First-principles data

## fluorinated anatase TiO2(101), with 5.2 terminal F and 5.2 bridging F per nm², recoil ejection of O from the surface, single trajectory, O bonded to 3 Ti atoms of the slab and 1.99 Å lower than the highest atom, given 11.64 eV of kinetic energy along the outward normal, 1.16 nm² supercell, T = 0 K
r²SCAN molecular dynamics results
E⊥(O) at t = 4.6 fs: 10.75 eV
E⊥(O) at t = 9.59 fs: 8.01 eV
E⊥(O) at t = 14.62 fs: 4.70 eV
E⊥(O) at t = 22.68 fs: 2.88 eV
E⊥(O) at t = 32.88 fs: 1.70 eV
E⊥(O) at t = 43.87 fs: 1.01 eV